Calculated properties

Compound	Symmetry	Case	Functional	On-site force constant of O (softest direction) [eV/Å²]	On-site force constant of O (intermediate direction) [eV/Å²]	On-site force constant of O (stiffest direction) [eV/Å²]
AlSb (aluminum antimonide)	F-43m	oxygen substituting for antimony, q = +1, with off-site relaxation of the oxygen atom	PBEsol	2.2	6.1	30.8